Computed values

compound  symmetry  theory  remark  result
hexagonal BN(0001)/Mg$_{4}$Ta$_{2}$O$_{9}$(0001) heterostructure  -  r2SCAN+rVV10 with HSE06 band edges  -  valence band offset E$_{v}$(BN) − E$_{v}$(Mg$_{4}$Ta$_{2}$O$_{9}$) -1.16 eV; conduction band offset E$_{c}$(BN) − E$_{c}$(Mg$_{4}$Ta$_{2}$O$_{9}$) -1.53 eV
trigonal Ca$_{6}$N$_{3}$ClF$_{2}$(0001)  #164  r²SCAN  may be polar  surface energy 1.6 J/m²
TiAl(101)/GaPO$_{4}$(10$\bar{1}$2) interface, lattice match 2  -  r2SCAN+rVV10  this method failed a lab check: work of separation  interface separation energy 2.11 J/m²
Al(110)/Ba$_{2}$MgWO$_{6}$(110) interface, lattice match 3  -  r2SCAN+rVV10  -  shortest nearest-neighbour distance across the interface 1.77 Å; interface dipole 1.25 eV